Calculated properties

Q: What does harmonic transition-state theory on rev-vdW-DF2 give for the reaction Mo(acac)3* → Mo(CH3C(O)CC(CH3)O)(acac)2* + H* on Mo(110) precovered with 4.6 CH3 per nm² (1.75 nm² cell, acac: acetylacetonate) (remark: this method missed its lab check on clean surfaces' barriers; may be too fast, as any rise to the separated fragments isn't counted)?
A: The log10 of the forward rate constant in s⁻¹ (200 °C) is 8.0, the log10 of the forward rate constant in s⁻¹ (300 °C) is 9.0 and the log10 of the forward rate constant in s⁻¹ (400 °C) is 9.6.

Q: What does harmonic transition-state theory on r²SCAN+rVV10//rev-vdW-DF2 give for the reaction Rh(EtCp)(cod)* → Rh(cyclo[CH2CH2CHCHCH2CHCHCH])(EtCp)* + H* on Rh(111) precovered with 5.7 NH per nm² (1.57 nm² cell, cod: 1,5-cyclooctadiene) (remark: the same calculation in rev-vdW-DF2 missed its lab check on clean surfaces' barriers; the slab's lower magnetic state isn't used; may be too fast, as any rise to the separated fragments isn't counted)?
A: The log10 of the forward rate constant in s⁻¹ (200 °C) is 4.9, the log10 of the forward rate constant in s⁻¹ (300 °C) is 6.3 and the log10 of the forward rate constant in s⁻¹ (400 °C) is 7.3.